Calculated properties

LaGaSe2 (P21/m) | PBEsol | formation energy from the elements -1.39 eV atom⁻¹
AuNi4Ti (F-43m) | RPA@r²SCAN | formation energy from the elements -0.28 eV atom⁻¹